With PBEsol, we obtain for Mo3ReS8 (No. 44) (+1.5% uniaxial strain along [100]) (remark: doubtful) a density of states within about 0.4 eV of the Fermi level of 0.255 states/eV per atom.
Calculations on ordered InP0.25Sb0.75 (No. 156) (+0.8% biaxial strain in the (0001) plane) with PET-OMAD-S (machine-learned potential) yield an energy relative to the unstrained cell of 1.130 meV/atom and a mean in-plane stress, positive in tension of 0.694 GPa.
Calculations on CuO4Sn3 (No. 99) with rev-vdW-DF2 yield a lattice constant a of 3.844 Å, a lattice constant c of 9.063 Å, a density of 5.996 g/cm³, a mean distance to the nearest neighbour of 2.136 Å, a shortest distance from O to its first shell of neighbours of 1.955 Å and a longest distance from O to its first shell of neighbours of 2.259 Å.
With WC, we obtain for cubic SrHfO3 (Pm-3m) an electron effective mass of 0.47 electron masses.
Calculations on Hf2LaNaO6 (No. 123) with PBEsol yield a volume of 13.4 Å³ per atom.
Calculations on SnGeSiS6 (Cc) (-1% biaxial strain in the (001) plane) with r2SCAN yield a lattice constant a of 12.76 Å, a lattice constant b of 12.77 Å, a lattice constant c of 5.939 Å, a density of 3.129 g/cm³, a mean distance to the nearest neighbour of 2.194 Å and a shortest distance from Sn to its first shell of neighbours of 2.398 Å.
With PBE, we obtain for ordered Zr0.25Ti0.75Si (No. 11) (+0.75% uniaxial strain along [010]) a calculated band gap of 0.00 eV.
With PBE, we obtain for ordered Sn0.0625Ge0.0625Si0.875 (No. 111) a volume of 21.4 Å³ per atom.
With LDA, we obtain for Zn3GeO4 (R3m) (remark: doubtful: the gap is so narrow that the bands may be crossed or inverted) a calculated band gap of 0.09 eV.
Calculations on Ge5Si5Sn2 (No. 1) (+1.5% shear strain between [010] and [001]) with r2SCAN yield a calculated band gap of 0.24 eV.
With LDA, we obtain for Cd2MgSe3 (No. 156) a shear modulus (Hill average) of 14.63 GPa, a Young's modulus (Hill average) of 40.57 GPa, an elastic constant C11 of 85.03 GPa, an elastic constant C12 of 49.67 GPa and an elastic constant C13 of 44.35 GPa.
Calculations on CGa2S (No. 160) (+2% uniaxial strain along [0001]) with GW (G₀W₀@PBE) yield a calculated smallest direct gap of 1.850 eV.